Calculated properties

Task: estimate the PET-MAD-S 1.6 (machine-learned potential) result for the (010) monoclinic Ti3SeS2 surface (Cm, no. 8) (8.2 Å film).
Answer: surface energy 1.48 J/m2

Task: estimate the PBE result for the (100) orthorhombic SnSiO4 surface (Pmn2_1, no. 31) (6.0 Å film).
Answer: mean distance to the nearest neighbour 1.779 Å, distance between the film's outermost nuclei 6.100 Å and shortest distance between two atoms 1.646 Å

Task: estimate the PBE result for the (001) surface of TaSTe (F-43m) (10.6 Å film).
Answer: ionization potential 4.70 eV

Task: estimate the LDA result for the (11-20) rhombohedral NbTiC2 surface (R-3m, no. 166) (9.3 Å film).
Answer: work function 4.18 eV

Task: estimate the PBEsol result for the (010) monoclinic Sn2Sb2SeTe4 surface (Cm, no. 8) (6.1 Å film).
Answer: mean distance to the nearest neighbour 2.797 Å, distance between the film's outermost nuclei 3.750 Å and shortest distance between two atoms 2.698 Å

Task: estimate the PBE+SOC result for Cu4BrCl3 (P-43m).
Answer: hole mass (harmonic mean over directions) 0.802 m_e, shear modulus (Hill average) 11.40 GPa, Young's modulus (Hill average) 31.66 GPa, highest zone-centre vibration of the computed cell 219.2 cm⁻¹, energy of mixing from CuCl and CuBr in the F-43m structure 2.782 meV/atom and Poisson's ratio (Hill average) 0.388

Q: What does LDA give for Se2S (C2)?
A: The volume is 22.0 Å³/atom.

Task: estimate the vdW-DF-cx result for Ga_Cd in monoclinic CdCl2 (C2/m, no. 12) (1 in 12).
Answer: net spin moment of the cell 1 μB and largest spin moment on one atom 0.425 μB